First-principles data

Task: estimate the DFT (r2SCAN) result for Sc2NiPt2Cu (Ibam, no. 72).
Answer: average Bader volume of Sc 10.5 Å^3, average Bader volume of Ni 13.0 Å^3, average Bader volume of Pt 25.4 Å^3 and average Bader volume of Cu 12.8 Å^3

Task: estimate the r2SCAN+rVV10 result for C22H22Ag2N8O6S2 (P-1).
Answer: electron effective mass along a 3.6 m_e

Q: What does DFT (r2SCAN) give for Yb2Ni3B6 (Cmmm, no. 65)?
A: The imaginary part of the interband dielectric function at 3 eV is 10 and the imaginary part of the interband dielectric function at 5 eV is 5.2.

Task: estimate the hybrid DFT (HSE06) result for C18H17IO3 (P21, no. 4).
Answer: calculated lowest direct bandgap 2.76 eV, bandgap calculated with spin–orbit coupling (SOC) 2.72 eV and calculated lowest direct energy gap with spin–orbit effects 2.75 eV

Task: estimate the DFT (r2SCAN) result for BiCuOS (C2221).
Answer: B_0 58 GPa

Q: What does DFT (r2SCAN) give for Cs8Au5At (I-4, no. 82)?
A: The heat of formation is -0.47 eV/atom.

Task: estimate the DFT (r2SCAN) result for Y3Fe8Al (R3m, no. 160).
Answer: B_0 96 GPa

Q: What does r2SCAN+rVV10 give for K2Cr2TiTe6 (C2/m, no. 12)?
A: The electron occupation of the 5s subshell per tellurium atom is 1.8, the Te 5s-band center vs. E_F (occupied states) is -11.37 eV, the electron occupation of the 5p subshell per tellurium atom is 4.6 and the Te 5p-band center vs. E_F (occupied states) is -2.96 eV.

Task: estimate the r2SCAN+rVV10 result for RhIrTe4 (P2/m, no. 10).
Answer: unscreened Drude ħω_p 4.84 eV, lowest bare plasma energy over all polarisations 3.87 eV, lowest plasmon excitation energy 19.35 eV, solar absorptivity of the opaque material 44 %, VLT (10 nm film) 25 % and width of the photon-energy range with hyperbolic dispersion 0.00 eV

Task: estimate the r2SCAN+SOC result for Na2NiRh2Se6 (C2/m).
Answer: valence-band spin-splitting energy 0.00 meV, k-linear spin-splitting coefficient of the valence band 0.00 eV Å, spin splitting Δ_CB 0.00 meV and conduction-band spin-splitting constant α 0.00 eV Å

Task: estimate the r2SCAN+rVV10 result for CuAlBr4 (P-42c, no. 112).
Answer: B_0 18 GPa

Q: What does DFT (r2SCAN) give for monoclinic InNbO4?
A: The single-crystal elastic constant C46 is -15.7 GPa.

Task: estimate the DFT (r2SCAN) result for CaMn3Ge2 (P63/mmc, no. 194).
Answer: Re(ε) at 633 nm 6.2 and optical dielectric constant (imaginary part, 633 nm) 12

Q: What does DFT (r2SCAN) give for Pd3AuAs8 (R-3, no. 148)?
A: The modulus of rigidity (G) is 57.2 GPa, the Young modulus is 148 GPa, the lateral contraction ratio ν is 0.29, the calculated density is 8.24 g/cm^3, the bulk modulus is 117 GPa and the universal anisotropic index is 0.67.

Q: What does hybrid DFT (HSE06) give for MnGeF4 (Pmn21)?
A: The calculated bandgap energy is 5.09 eV.

Task: estimate the DFT (r2SCAN) result for YCuAuGa2 (P4/nmm, no. 129).
Answer: bandgap calculated with spin–orbit coupling (SOC) 0.00 eV